DFT results

VCrCl6, two-dimensional (2D) nanosheet by DFT (r2SCAN) → maximum site-projected spin moment 2.954 μB
TaNb2AsO10 (space group #6) by MS2 → effective mass of electrons 0.99 mₑ